Calculated properties

C dangling bond (backed by three Si, a C adatom over a second-layer C) with N in place of the C near the interface of SiO2 on the polar faces of 4H-SiC, 0.4 Å into the amorphous SiO2 from interface 1, the Si face, (0001), of 4H-SiC against SiO2 / DFT (r2SCAN) (remark: one site in one model; includes a wider rearrangement of the stack; the same calculation in HSE06 missed its lab check) / thermodynamic transition level ε(+1/0) relative to the 4H-SiC valence band maximum: 0.84 eV / thermodynamic transition level ε(0/-1) relative to the 4H-SiC valence band maximum: 1.61 eV